{"compound": "Cd3HgTe4", "space_group": "P3m1", "system": "neutral Cd vacancy (site 2 of 3), 32-atom cell, from the pure elements", "method": "r2SCAN+D3(BJ)", "E_f [eV]": 2.65}
{"compound": "Sn₂GeS₂Se₄", "space_group": "P3m1", "system": "substitutional Ga on the Sn site (Ga_Sn) (next to 3 S and 3 Se), sublattice concentration 1/8", "method": "rVV10", "remark": "doubtful: it relaxed to a cell whose proportions differ from the given one's by over 8%", "ΔE_sub [eV]": 0.39}
{"compound": "L12 Ni₃Fe", "space_group": "Pm3̄m", "system": "substitutional Pd on the Fe site (Pd_Fe), sublattice concentration 1/8", "method": "r2SCAN meta-GGA", "lattice parameter along the a axis [Å]": 3.526, "average of the 12 shortest interatomic distances from the doping site [Å]": 2.539, "ΔV/V (per-atom volumes) [%]": 1.086}
{"compound": "CaCo₄As₂", "space_group": "P4₂/mnm", "method": "r2SCAN meta-GGA", "volume per atom [Å^3/atom]": 14.3}